Calculations on N on O's site next to N on O's site in HfZrO4 (Pc) (polar orthorhombic phase, Hf and Zr in alternate (001) planes, charge +3, spin 1/2, on the O site with 2 Hf and 1 Zr at a mean 2.11 Å and the O site with 2 Hf and 2 Zr at a mean 2.19 Å, about C1 symmetry, nucleus: Zr with 5 O at 1.97 to 2.20 Å and 2 N at 2.26 to 2.42 Å, 2.42 Å from the atom with the most spin) with r2SCAN on HSE06 geometries (remark: the isotropic part lacks core polarization; in a test radical the isotropic part was over 25% off the all-electron value) yield a ⁹¹Zr anisotropic hyperfine coupling constant b (A∥ = a + 2b) of -7.51 MHz.

Calculations on an O-site vacancy adjacent to substitutional Ga on the Zr site (V_{O}–Ga_{Zr}) in m-zirconium(IV) oxide (charge +2, spin 1/2, on the O site with 3 Zr at a mean 2.09 Å, about C1 symmetry, nucleus: Zr with 7 O at 2.04 to 2.30 Å, 4.47 Å from the atom with the most spin) with HSE06 hybrid DFT (remark: the isotropic part lacks core polarization) yield a ⁹¹Zr anisotropic hyperfine coupling constant b (A∥ = a + 2b) of -0.70 MHz.